{"compound": "Rb2PdH4", "space_group": "P42/mnm", "method": "mBEEF", "computed electronic band gap [eV]": 3.37}
{"compound": "SrSc2FeO6", "space_group": "R-3", "system": "neutral Sc vacancy defect (v(Sc)), vs. pure elements, 30 atoms/cell", "method": "r²SCAN+rVV10", "remark": "doubtful: it includes the strain energy of another functional's geometry", "E_f [eV]": 7.23}
{"compound": "Zr4Cu4AlGa3", "space_group": "P-43m", "method": "DFT-r2SCAN", "Voigt-Reuss-Hill Poisson ratio ν_VRH": 0.272, "polycrystalline longitudinal sound velocity [km/s]": 5.573, "transverse sound velocity vt of the polycrystalline aggregate [km/s]": 3.119, "elastic Debye temperature θD [K]": 396.3}
{"compound": "Ba2AuO2Br", "space_group": "R-3m", "system": "(11-20) face, film 4.3 angstroms in thickness", "method": "r²SCAN+D4", "surface energy γ [J m⁻²]": 0.53}
{"compound": "copper germanium sulphide", "space_group": "Imm2", "system": "Au replacing Ge (Au(Ge)), substitution level 1/5", "method": "r²SCAN+rVV10", "average DOS within approximately ±0.4 eV of the Fermi level [states/eV per atom]": 0.316}
{"compound": "Mn2Cr3AlSe8", "space_group": "R-3m", "system": "neutral Mn vacancy defect (v(Mn)), supercell size: 28 atoms", "method": "PBEsol+U", "total spin moment ms of the cell [μ_B]": 31, "largest single-site spin moment (m_max) [μ_B]": 4.434}
{"compound": "ScPtSn", "system": "film with its surfaces parallel to the (10-10) planes, thickness ≈ 8 Å, Ni substituted for the outermost Pt", "method": "DFT-HSE06", "average DOS within approximately ±0.2 eV of the Fermi level [states/eV per atom]": 0.562}
{"compound": "AlGeO3", "space_group": "P-31m", "system": "(10-10) face, film 16.8 angstroms in thickness", "method": "WC", "remark": "doubtful: it includes the strain energy of another functional's geometry", "surface energy γ [J m⁻²]": 1.36}
{"compound": "CdZn5SeTe5", "space_group": "P3m1", "system": "I substituting for Se, 1 in 4", "method": "DFT-r2SCAN", "substitution energy [eV]": 1.71}
{"compound": "Sr4GaSi3", "space_group": "Pmm2", "system": "Pb replacing Ga (Pb(Ga)), substitution level 1/4", "method": "DFT-HSE06", "substitution energy [eV]": 0.01}
{"compound": "MgZn3Se2Te2", "space_group": "Cmm2", "method": "DFT-HSE06", "formation energy [eV per atom]": -0.83}
{"compound": "Cs2WOBrCl4", "space_group": "I4mm", "method": "DFT-PBEsol", "formation energy [eV per atom]": -1.63}
{"compound": "La2Sc2Ge2N", "space_group": "I4/mmm", "system": "neutral La on the Sc site (La(Sc)), vs. pure elements, 35 atoms/cell", "method": "DFT-PBEsol", "E_f [eV]": 1.89}
{"compound": "ordered Mo0.75W0.25O3", "space_group": "Cm", "method": "HSE06+BSE", "binding energy of the lowest zero-momentum exciton [eV]": 0.465}
{"compound": "Cs2PbCrCl6", "space_group": "I4/m", "system": "Sb replacing Pb (Sb(Pb)), substitution level 1/4", "method": "HISS", "total spin moment ms of the cell [μ_B]": 17, "largest single-site spin moment (m_max) [μ_B]": 3.740}
{"compound": "Hf2Cr3Si", "space_group": "P63/mmc", "system": "Zr substituting for Hf, 1 in 12", "method": "optB88-vdW", "remark": "doubtful: it includes the strain energy of another functional's geometry", "substitution energy [eV]": 0.07}
{"compound": "Zr2Ta2Rh", "space_group": "I4/mmm", "system": "(110) face, film 9.4 angstroms in thickness", "method": "BLYP", "remark": "doubtful: it includes the strain energy of another functional's geometry", "surface energy γ [J m⁻²]": 1.43}
{"compound": "YScCu2", "space_group": "P4/mmm", "system": "(110) face, film 9.4 angstroms in thickness", "method": "DFT-r2SCAN", "remark": "doubtful", "average DOS within approximately ±0.2 eV of the Fermi level [states/eV per atom]": 0.949}
{"compound": "Pd2Sb", "space_group": "Cc", "method": "r²SCAN+SOC", "average DOS within approximately ±0.4 eV of the Fermi level [states/eV per atom]": 0.285}
{"compound": "Y2C3N6", "space_group": "C2/m", "system": "Be replacing C (Be(C)) (site 2 of 2), substitution level 1/9", "method": "r²SCAN+rVV10", "remark": "doubtful", "total spin moment ms of the cell [μ_B]": 2, "largest single-site spin moment (m_max) [μ_B]": 0.715}
{"compound": "BaYNO", "space_group": "Pca21", "system": "(100) face, film 3.6 angstroms in thickness", "method": "mBEEF", "CBM depth below vacuum [eV]": 1.59}
{"compound": "Pb2Sn2Se2STe", "space_group": "Pmm2", "method": "DFT-r2SCAN", "lattice parameter a [Å]": 4.327, "b-axis lattice constant [Å]": 6.154, "c-axis length [Å]": 8.752, "ρ [g cm⁻³]": 6.907, "mean nearest-neighbour (NN) spacing [Å]": 2.958, "mean bond length at the S site for 6-fold coordination [Å]": 2.998}
{"compound": "Hg3STe2", "space_group": "Imm2", "system": "(100) surface, 8.9 Å film", "method": "DFT-PBEsol", "surface energy γ [J m⁻²]": 0.16}
{"compound": "ZrTiSe2Te2", "system": "Br substituting for Te (site 4 of 4) in a sheet, 1 in 12", "method": "DFT-r2SCAN", "lattice parameter a [Å]": 3.774, "b-axis lattice constant [Å]": 13.16, "separation of the outermost nuclei along the surface normal [Å]": 3.730, "mean dopant-site bond length (CN = 3) [Å]": 2.810, "change in the in-plane area per atom [%]": -0.258}
{"compound": "Si2GeN4", "space_group": "P21/m", "system": "(010) face, film 4.4 angstroms in thickness", "method": "DFT-PBEsol", "computed smallest valence-to-conduction band gap at the same k-point [eV]": 0.785}
{"compound": "Co2PdNi4", "space_group": "R-3m", "system": "(11-20) face, film 6.3 angstroms in thickness", "method": "DFT-r2SCAN", "surface energy γ [J m⁻²]": 2.11}
{"compound": "monoclinic disilver carbonate", "method": "TASK", "computed widest DOS gap near the Fermi level EF [eV]": 1.346, "computed gap between the highest occupied and lowest unoccupied levels [eV]": 1.346, "expt.": "band gap = 2.5 eV (monoclinic)"}
{"compound": "ZrTi3Pd4In2Sb2", "space_group": "C2", "method": "DFT-PBEsol", "mh* (harmonic average over directions) [mₑ]": 0.909}
{"compound": "MoRh", "space_group": "P4/mmm", "system": "(110) surface, 5.8 Å film", "method": "r²SCAN+SOC", "average DOS within approximately ±0.2 eV of the Fermi level [states/eV per atom]": 1.144}
{"compound": "AuCu2Zn", "system": "film with its surfaces parallel to the (110) planes, thickness ≈ 9 Å, indexed as {101} in the underlying tetragonal cell, Cd substituted for the outermost Au", "method": "DFT-PBEsol", "mean nearest-neighbour (NN) spacing [Å]": 2.567, "separation of the outermost nuclei along the surface normal [Å]": 7.066, "dNN between a substituted site and the rest of the film [Å]": 2.698}
{"compound": "Ir2RhCo3", "space_group": "P3m1", "system": "(11-20) surface, 3.9 Å film", "method": "DFT-HSE06", "remark": "doubtful", "WF [eV]": 4.51}
{"compound": "magnesium disulfate", "space_group": "P-1", "system": "Au replacing Mg (Au(Mg)) (site 1 of 2), substitution level 1/4", "method": "DFT-r2SCAN", "total spin moment ms of the cell [μ_B]": 1, "largest single-site spin moment (m_max) [μ_B]": 0.612}